Calculations on B2AsP (P-4m2, No. 115) with r²SCAN yield a S-wave velocity of the polycrystalline material of 6.069 km/s and a ΘD (elastic) of 850.0 K. Calculations on AuCu2GeTe4 (Ama2, No. 40) with SevenNet-0 (machine-learned potential) yield a S-wave velocity of the polycrystalline material of 1.028 km/s and a ΘD (elastic) of 114.3 K. Calculations on Fe4Co5 (I4/mmm, No. 139) with r²SCAN yield a S-wave velocity of the polycrystalline material of 3.630 km/s and a ΘD (elastic) of 534.5 K. With PET-MAD-S 1.6+D3(BJ) (machine-learned potential), we obtain for Zn6SSe2Te3 (Amm2) a S-wave velocity of the polycrystalline material of 2.230 km/s and a ΘD (elastic) of 255.1 K. Calculations on ordered Hf0.5Ti0.5ZrO (P1, No. 1) with MACE-MPA-0 (machine-learned potential) yield a S-wave velocity of the polycrystalline material of 2.999 km/s and a ΘD (elastic) of 405.3 K. Calculations on LaCoNiGa5 (C2/c, No. 15) with SevenNet-0 (machine-learned potential) yield a S-wave velocity of the polycrystalline material of 1.714 km/s and a ΘD (elastic) of 223.8 K. With r²SCAN, we obtain for NbMoCo6 (P4/mmm, No. 123) a S-wave velocity of the polycrystalline material of 3.218 km/s and a ΘD (elastic) of 470.1 K. With GGA-PBEsol, we obtain for Ba2CoAl (R3m, No. 160) (remark: doubtful) a S-wave velocity of the polycrystalline material of 0.889 km/s and a ΘD (elastic) of 92.99 K.